{"formula": "gaseous IrO2F", "case": "name: fluorodioxoiridium", "xc": "ωB97M-V//ωB97X-D3(BJ)", "spin degeneracy of the electronic ground state": 1}
{"formula": "gaseous ReO(OH)⁺", "case": "cation of: hydroxooxorhenium", "xc": "ωB97M-V//ωB97X-D3(BJ)", "spin degeneracy of the electronic ground state": 4}